According to PBE, YGaAl₂N₄ [P3m1] has a crystallographic density D_x of 4.393 g/cc, an average nearest-neighbor distance ⟨d_NN⟩ of 1.959 Å, a lattice parameter a of 3.294 Å, a lattice constant c of 10.81 Å and an average Y-site bond length (4 nearest neighbors) of 2.186 Å. At the LDA level, AlIn₃O₆ [R3̄] (R3 ordering, 12% unlike pairs) shows a total energy minus that of the R3 configuration in which 50% of pairs are unlike of 23.56 meV per atom. At the PBEsol level, L10 NiFe [P4/mmm] (started as P4/mmm) shows an E_f of -0.05 eV atom⁻¹. At the r2SCAN+rVV10 level, Ga₂AlNP₂ [Imm2] (under 5 GPa) shows a theoretical band gap E_g of 0.75 eV. According to MACE-MPA-0 (machine-learned potential), B20 CoSi (under 8 GPa) has a volume per atom of 10.4 A^3/atom. At the revPBE level, Fe₄AsP [P4mm] (remark: doubtful: it includes the strain energy of another functional's geometry) shows an E_f of -0.13 eV atom⁻¹. According to LDA, BaHgO₂ [R3̄m] (uniaxial [11̄00] strain of +1.6%) has a CBM effective mass of 0.54 m_e. At the PBEsol level, RhCo [P3m1] shows a lowest Γ-point phonon frequency excluding acoustic modes (imaginary reported as negative) of 102.3 cm^-1.